Simulation summary

Formula	Space group	System	Functional	Remark	Result
monoclinic hafnium(IV) oxide	P21/c, no. 14	Mg_{Hf}–Ti_{Hf}	r2SCAN	Mg_Hf–Ti_Hf(-4) may not be converged	trap level Et − Ev (3−/4−) 4.77 eV
Sn(IO3)4	P-1	Sb on Sn's site	HSE06	-	trap level Et − Ev (+/−) 2.94 eV; trap depth Ec − Et (+/−) 1.27 eV
NiAs-type magnesium telluride	P63/mmc, no. 194	point defect Li_{i}	r2SCAN+rVV10 with HSE06 band edges	-	trap level Et − Ev (+/0) 1.50 eV; trap depth Ec − Et (+/0) 0.01 eV
Rb2SrThS4	P2/m, no. 10	point defect V_{S}, Wyckoff site 2m, x = 0.26, y = 0, z = 0.7	HSE06	further charges may be stable	trap level Et − Ev (2+/+) 2.05 eV; trap depth Ec − Et (2+/+) 1.15 eV; trap level Et − Ev (+/0) 3.15 eV; trap depth Ec − Et (+/0) 0.06 eV
AgIn2PSe2	I-4m2, no. 119	point defect N_{Se}	HSE06	further charges may be stable	trap level Et − Ev (0/−) 0.39 eV; trap depth Ec − Et (0/−) 0.46 eV
Cu2CdGeTe3S	Cm, no. 8	point defect Sb_{Ge}	r2SCAN+rVV10 with HSE06 band edges	-	trap level Et − Ev (+/0) 0.55 eV; trap depth Ec − Et (+/0) 0.21 eV
4M-yttrium selenide fluoride	-	point defect Se_{i}	r2SCAN with HSE06 band edges	-	trap level Et − Ev (0/2−) 1.96 eV; trap depth Ec − Et (0/2−) 1.10 eV
tetragonal strontium magnesium molybdenum oxide	-	point defect Pr_{Sr}	HSE06	further charges may be stable; 4f levels left out	trap level Et − Ev (+/0) 3.17 eV; trap depth Ec − Et (+/0) 0.37 eV
Ba2Zr7O16	R-3, no. 148	point defect V_{Ba}	r2SCAN with HSE06 band edges	-	trap level Et − Ev (+/0) 1.38 eV; trap depth Ec − Et (+/0) 4.05 eV; trap level Et − Ev (0/2−) 1.40 eV; trap depth Ec − Et (0/2−) 4.03 eV
alpha-ZnP2O6	C2/c	N on O's site, site 8f at 0.15 0.49 0.46	HSE06	further charges may be stable	trap level Et − Ev (0/−) 2.34 eV; trap depth Ec − Et (0/−) 4.74 eV
rock-salt calcium monosulfide	-	point defect Li_{i}	r2SCAN with HSE06 band edges	-	trap level Et − Ev (+/0) 3.37 eV; trap depth Ec − Et (+/0) 0.05 eV
β-tellurium(IV) oxide	-	point defect H_{i}	r2SCAN+rVV10 with HSE06 band edges	further charges may be stable	trap level Et − Ev (+/−) 2.89 eV; trap depth Ec − Et (+/−) 0.41 eV
cadmium oxyorthosilicate	P4/nmm, no. 129	point defect N_{O}, Wyckoff position 8i (0.25, 0.56, 0.3)	r2SCAN with HSE06 band edges	-	trap level Et − Ev (0/−) 1.57 eV; trap depth Ec − Et (0/−) 0.95 eV
Ag2CdSiSe2S2	C2, no. 5	point defect V_{Si}	r2SCAN with HSE06 band edges	-	trap level Et − Ev (2+/+) 0.55 eV; trap depth Ec − Et (2+/+) 1.17 eV; trap level Et − Ev (−/2−) 1.21 eV; trap depth Ec − Et (−/2−) 0.51 eV
In6WO12	R-3, no. 148	point defect V_{W}	HSE06	-	trap level Et − Ev (4+/3+) 1.41 eV; trap depth Ec − Et (4+/3+) 2.35 eV; trap level Et − Ev (3+/+) 1.77 eV; trap depth Ec − Et (3+/+) 1.99 eV; trap level Et − Ev (−/2−) 2.31 eV; trap depth Ec − Et (−/2−) 1.45 eV
DyAl3C3	P63/mmc, no. 194	point defect V_{C}, 4f site at (1/3, 2/3, 0.09)	DD-RSH-CAM	further charges may be stable; By its imaginary polar vibration the perfect crystal would distort at 0 K, and these numbers are for the undistorted form; 4f levels left out	trap level Et − Ev (2+/+) 0.40 eV; trap depth Ec − Et (2+/+) 0.00 eV; trap level Et − Ev (+/0) 0.40 eV; trap depth Ec − Et (+/0) 0.00 eV